Simulation summary

Calculations on the Zr_Y–O_i center in cubic Y2O3 (charge -1, C1 symmetry, local vibrational mode: the 3rd highest of 3, mostly of atoms other than the defect's O) with r²SCAN (remark: its lab check passed, but had no case like this; may lie within the host's longitudinal optical band) yield a harmonic frequency of 628 1/cm.